Formula; Space group; System; Method; Remark; Result
Mn2FeAl3; P4/mmm; +4.5% [001]/[110] shear strain; SevenNet-0 (machine-learned potential); without LO-TO splitting; highest phonon wavenumber at q = 0 (without LO–TO splitting) 319 cm-1
GdCuO2; P63/mmc; ε_biax = -3% in the (0001) plane; r2SCAN meta-GGA; -; lowest zone-center optical phonon frequency (negative if imaginary) 29.29 cm-1
SnPb2CGe2; I-4m2; -; WC; -; lowest zone-center optical phonon frequency (negative if imaginary) 35.01 cm-1
YPdLi4; F-43m; -; DFT (PBEsol); -; "electronic density of states near the Fermi level (within about 0.2 eV) 0.837 states/eV per atom; second-order elastic constant C11 48.95 GPa; second-order elastic constant C12 35.21 GPa; second-order elastic constant C44 -3.51 GPa; isotropically averaged Drude plasma energy 3.707 eV; orientation-averaged ρλ product 12.43 10⁻¹⁶ Ω m²"
CrGa; Cmcm; -; DFT (PBEsol); -; "electronic density of states near the Fermi level (within about 0.2 eV) 0.944 states/eV per atom; average Fermi velocity 2.173 10⁵ m/s; spin polarisation of the electronic states near the Fermi level 42.27 %; largest local spin magnetic moment μ_spin 0.784 μ_B"
AuAg3In2; Pm; -; r²SCAN+rVV10; -; computed band gap 0.00 eV
InGa3Al4Sb8; R3m; -; HSE06 hybrid DFT; -; computed smallest direct gap 0.836 eV
GaBNAs; Pmc21; -; HSE06 hybrid DFT; -; average volume per atom 12.6 Å^3/atom